First-principles data

At the DFT (PBEsol) level, rhombohedral Sc<sub>2</sub>IrPt<sub>3</sub> (space group R-3m) shows a C33 of 359.8 GPa, a C44 of 80.12 GPa, a maximum zone-centre vibrational frequency of the computational cell of 268.9 1/cm, a polycrystalline Poisson's ratio ν (Hill average) of 0.310, a polycrystalline longitudinal sound velocity of 4.830 km s⁻¹ and a transverse sound velocity v<sub>t</sub> of the polycrystalline aggregate of 2.535 km s⁻¹.

According to DFT (PBEsol), rhombohedral RbAlSbH (space group R3m) has a C33 of 42.16 GPa, a C44 of 13.65 GPa, a polycrystalline Poisson's ratio ν (Hill average) of 0.243, a polycrystalline longitudinal sound velocity of 3.712 km s⁻¹, a transverse sound velocity v<sub>t</sub> of the polycrystalline aggregate of 2.162 km s⁻¹ and an elastic Debye temperature θ<sub>D</sub> of 238.5 K.

At the DFT (PBEsol) level, Hf3Zr2TaN6 (space group P3m1) shows a C33 of 562.4 GPa, a C44 of 138.4 GPa and a polycrystalline Poisson's ratio ν (Hill average) of 0.250.

According to WC, tetragonal MgCd<sub>2</sub>Hg<sub>2</sub>Se<sub>5</sub> (space group I-4m2) has a C33 of 59.65 GPa, a C44 of 19.70 GPa, a polycrystalline Poisson's ratio ν (Hill average) of 0.379, a polycrystalline longitudinal sound velocity of 3.384 km s⁻¹, a transverse sound velocity v<sub>t</sub> of the polycrystalline aggregate of 1.492 km s⁻¹ and an elastic Debye temperature θ<sub>D</sub> of 163.7 K.

At the DFT (PBEsol) level, tetragonal Nb<sub>4</sub>GaSb<sub>2</sub> (space group I4/mcm) shows a C33 of 305.8 GPa, a C44 of 78.48 GPa, a polycrystalline Poisson's ratio ν (Hill average) of 0.253, a polycrystalline longitudinal sound velocity of 5.345 km s⁻¹, a transverse sound velocity v<sub>t</sub> of the polycrystalline aggregate of 3.075 km s⁻¹ and an elastic Debye temperature θ<sub>D</sub> of 381.2 K.

According to DFT (r2SCAN), hexagonal SrZnGe (space group P-6m2) has a C33 of 90.87 GPa, a C44 of 28.32 GPa, a polycrystalline Poisson's ratio ν (Hill average) of 0.205, a polycrystalline longitudinal sound velocity of 4.479 km s⁻¹, a transverse sound velocity v<sub>t</sub> of the polycrystalline aggregate of 2.728 km s⁻¹ and an elastic Debye temperature θ<sub>D</sub> of 308.2 K.

According to DFT (PBEsol), Nb2IrRh (space group P4/mmm) has a C33 of 437.7 GPa, a C44 of 130.4 GPa and a polycrystalline Poisson's ratio ν (Hill average) of 0.327.

According to DFT (PBEsol), hexagonal V<sub>4</sub>AuAlC<sub>2</sub> (space group P-6m2) has a C33 of 349.1 GPa, a C44 of 115.2 GPa, a polycrystalline Poisson's ratio ν (Hill average) of 0.248, a polycrystalline longitudinal sound velocity of 6.787 km s⁻¹, a transverse sound velocity v<sub>t</sub> of the polycrystalline aggregate of 3.930 km s⁻¹ and an elastic Debye temperature θ<sub>D</sub> of 568.8 K.

According to DFT (PBEsol), Zr2Ni2Ag (space group P4/mbm) has a C33 of 193.6 GPa, a C44 of 62.45 GPa, a polycrystalline Poisson's ratio ν (Hill average) of 0.335, a polycrystalline longitudinal sound velocity of 5.155 km s⁻¹, a transverse sound velocity v<sub>t</sub> of the polycrystalline aggregate of 2.570 km s⁻¹ and an elastic Debye temperature θ<sub>D</sub> of 340.2 K.

According to DFT (PBEsol), tetragonal ZrTi<sub>4</sub>Fe<sub>5</sub> (space group P4/mmm) has a C33 of 375.1 GPa, a C44 of 66.70 GPa, a polycrystalline Poisson's ratio ν (Hill average) of 0.308, a polycrystalline longitudinal sound velocity of 6.664 km s⁻¹, a transverse sound velocity v<sub>t</sub> of the polycrystalline aggregate of 3.510 km s⁻¹ and an elastic Debye temperature θ<sub>D</sub> of 497.4 K.

According to hybrid DFT (HSE06), tetragonal CaYSn<sub>2</sub> (space group P4/mmm) has a C33 of 107.3 GPa, a C44 of 25.17 GPa and a polycrystalline Poisson's ratio ν (Hill average) of 0.290.

At the DFT (PBEsol) level, hexagonal Zr<sub>6</sub>PdSe<sub>2</sub> (space group P-62m) shows a C33 of 193.4 GPa, a C44 of 66.33 GPa, a polycrystalline Poisson's ratio ν (Hill average) of 0.301, a polycrystalline longitudinal sound velocity of 5.252 km s⁻¹, a transverse sound velocity v<sub>t</sub> of the polycrystalline aggregate of 2.801 km s⁻¹ and an elastic Debye temperature θ<sub>D</sub> of 346.2 K.

At the DFT (PBEsol) level, tetragonal PtAu<sub>4</sub>Ag<sub>4</sub> (space group I4/mmm) shows a C33 of 186.2 GPa, a C44 of 49.04 GPa, a polycrystalline Poisson's ratio ν (Hill average) of 0.396, a polycrystalline longitudinal sound velocity of 3.612 km s⁻¹, a transverse sound velocity v<sub>t</sub> of the polycrystalline aggregate of 1.499 km s⁻¹ and an elastic Debye temperature θ<sub>D</sub> of 198.1 K.

According to DFT (PBEsol), tetragonal CaB<sub>2</sub>C<sub>2</sub> (space group I4/mcm) has a C33 of 142.8 GPa, a C44 of 59.89 GPa, a polycrystalline Poisson's ratio ν (Hill average) of 0.213, a polycrystalline longitudinal sound velocity of 10.02 km s⁻¹, a transverse sound velocity v<sub>t</sub> of the polycrystalline aggregate of 6.053 km s⁻¹ and an elastic Debye temperature θ<sub>D</sub> of 914.1 K.

According to DFT (PBEsol), NaZnAsO4 (space group I-4) has a C33 of 26.83 GPa, a C44 of 26.84 GPa, a polycrystalline Poisson's ratio ν (Hill average) of 0.297, a polycrystalline longitudinal sound velocity of 3.753 km s⁻¹, a transverse sound velocity v<sub>t</sub> of the polycrystalline aggregate of 2.016 km s⁻¹ and an elastic Debye temperature θ<sub>D</sub> of 275.6 K.

According to DFT (PBEsol), tetragonal BeTl<sub>2</sub>SiTe<sub>4</sub> (space group I-42m) has a C33 of 75.64 GPa, a C44 of 18.22 GPa, a polycrystalline Poisson's ratio ν (Hill average) of 0.271, a polycrystalline longitudinal sound velocity of 2.716 km s⁻¹, a transverse sound velocity v<sub>t</sub> of the polycrystalline aggregate of 1.524 km s⁻¹ and an elastic Debye temperature θ<sub>D</sub> of 166.0 K.

According to vdW-DF2, trigonal Li<sub>2</sub>PdBr<sub>6</sub> (space group P-31m) has a C33 of 21.24 GPa, a C44 of 0.67 GPa and a polycrystalline Poisson's ratio ν (Hill average) of 0.362.

According to DFT (PBEsol), trigonal BaCuO<sub>2</sub> (space group P3<sub>1</sub>21) has a C33 of 123.1 GPa, a C44 of 34.22 GPa, a polycrystalline Poisson's ratio ν (Hill average) of 0.340, a polycrystalline longitudinal sound velocity of 4.514 km s⁻¹, a transverse sound velocity v<sub>t</sub> of the polycrystalline aggregate of 2.220 km s⁻¹ and an elastic Debye temperature θ<sub>D</sub> of 295.5 K.

At the DFT (PBEsol) level, hexagonal YPt<sub>2</sub>Ge (space group P6<sub>3</sub>/mmc) shows a C33 of 220.8 GPa, a C44 of 62.00 GPa, a polycrystalline Poisson's ratio ν (Hill average) of 0.334, a polycrystalline longitudinal sound velocity of 4.253 km s⁻¹, a transverse sound velocity v<sub>t</sub> of the polycrystalline aggregate of 2.123 km s⁻¹ and an elastic Debye temperature θ<sub>D</sub> of 269.4 K.

According to hybrid DFT (HSE06), Ba2AuSb (space group P4/mmm) has a C33 of 60.63 GPa, a C44 of 16.07 GPa and a polycrystalline Poisson's ratio ν (Hill average) of 0.260.

According to DFT (PBEsol), trigonal K<sub>2</sub>AgCoH<sub>6</sub> (space group P-3m1) has a C33 of 145.3 GPa, a C44 of 5.73 GPa, a polycrystalline Poisson's ratio ν (Hill average) of 0.268, a polycrystalline longitudinal sound velocity of 3.828 km s⁻¹, a transverse sound velocity v<sub>t</sub> of the polycrystalline aggregate of 2.154 km s⁻¹ and an elastic Debye temperature θ<sub>D</sub> of 298.9 K.

At the DFT (PBEsol) level, tetragonal Hf<sub>4</sub>ZrRh (space group P4/mmm) shows a C33 of 143.9 GPa, a C44 of 68.32 GPa, a polycrystalline Poisson's ratio ν (Hill average) of 0.322, a polycrystalline longitudinal sound velocity of 3.937 km s⁻¹, a transverse sound velocity v<sub>t</sub> of the polycrystalline aggregate of 2.018 km s⁻¹ and an elastic Debye temperature θ<sub>D</sub> of 247.4 K.

At the DFT (PBEsol) level, VNi12Sb3 (space group P4/mmm) shows a C33 of 274.5 GPa, a C44 of 83.86 GPa and a polycrystalline Poisson's ratio ν (Hill average) of 0.330.

According to DFT (PBEsol), trigonal Rb<sub>2</sub>LiRhH<sub>6</sub> (space group P-3m1) has a C33 of 60.72 GPa, a C44 of 4.50 GPa and a polycrystalline Poisson's ratio ν (Hill average) of 0.247.

According to DFT (PBEsol), tetragonal Sc<sub>3</sub>Ru<sub>2</sub>Au (space group P4/mmm) has a C33 of 200.8 GPa, a C44 of 54.51 GPa, a polycrystalline Poisson's ratio ν (Hill average) of 0.321, a polycrystalline longitudinal sound velocity of 4.991 km s⁻¹, a transverse sound velocity v<sub>t</sub> of the polycrystalline aggregate of 2.561 km s⁻¹ and an elastic Debye temperature θ<sub>D</sub> of 333.7 K.

According to DFT (PBEsol), tetragonal MgPd<sub>5</sub>Ag<sub>4</sub> (space group P4/mmm) has a C33 of 155.1 GPa, a C44 of 91.91 GPa and a polycrystalline Poisson's ratio ν (Hill average) of 0.383.

According to DFT (PBEsol), trigonal Ca<sub>2</sub>TeCl<sub>2</sub> (space group P-3m1) has a C33 of 37.03 GPa, a C44 of 30.63 GPa, a polycrystalline Poisson's ratio ν (Hill average) of 0.317, a polycrystalline longitudinal sound velocity of 4.179 km s⁻¹, a transverse sound velocity v<sub>t</sub> of the polycrystalline aggregate of 2.162 km s⁻¹ and an elastic Debye temperature θ<sub>D</sub> of 239.8 K.

According to DFT (r2SCAN), rhombohedral La<sub>8</sub>Sb<sub>5</sub>S<sub>3</sub> (space group R-3m) has a C33 of 92.55 GPa, a C44 of 51.58 GPa, a polycrystalline Poisson's ratio ν (Hill average) of 0.259, a polycrystalline longitudinal sound velocity of 4.307 km s⁻¹, a transverse sound velocity v<sub>t</sub> of the polycrystalline aggregate of 2.455 km s⁻¹ and an elastic Debye temperature θ<sub>D</sub> of 256.9 K.

At the hybrid DFT (HSE06) level, La12PdAuIn4 (space group P-62m) shows a C33 of 46.72 GPa, a C44 of 21.90 GPa, a maximum zone-centre vibrational frequency of the computational cell of 126.2 1/cm, a polycrystalline Poisson's ratio ν (Hill average) of 0.315, a polycrystalline longitudinal sound velocity of 2.942 km s⁻¹ and a transverse sound velocity v<sub>t</sub> of the polycrystalline aggregate of 1.528 km s⁻¹.

At the DFT (PBEsol) level, trigonal RbSnInCl<sub>6</sub> (space group P312) shows a C33 of 11.28 GPa, a C44 of 5.82 GPa, a polycrystalline Poisson's ratio ν (Hill average) of 0.373, a polycrystalline longitudinal sound velocity of 2.482 km s⁻¹, a transverse sound velocity v<sub>t</sub> of the polycrystalline aggregate of 1.116 km s⁻¹ and an elastic Debye temperature θ<sub>D</sub> of 116.5 K.

According to DFT (PBEsol), TiWCr2N2 (space group P4mm) has a C33 of 573.3 GPa, a C44 of 141.4 GPa, a polycrystalline Poisson's ratio ν (Hill average) of 0.258, a polycrystalline longitudinal sound velocity of 7.557 km s⁻¹, a transverse sound velocity v<sub>t</sub> of the polycrystalline aggregate of 4.314 km s⁻¹ and an elastic Debye temperature θ<sub>D</sub> of 657.3 K.

At the DFT (PBEsol) level, Zr2Co3Al (space group P63/mmc) shows a C33 of 292.1 GPa, a C44 of 36.59 GPa, a polycrystalline Poisson's ratio ν (Hill average) of 0.327, a polycrystalline longitudinal sound velocity of 5.922 km s⁻¹, a transverse sound velocity v<sub>t</sub> of the polycrystalline aggregate of 3.003 km s⁻¹ and an elastic Debye temperature θ<sub>D</sub> of 416.8 K.